compound, space group, system, theory, binding energy shift ΔEB [eV], final-state screening contribution to the chemical shift [eV]
orthorhombic TiRu₇O₁₆, Immm, "Ti 2p level, reference: titanium, in space group 194", r²SCAN, 1.86, 0.42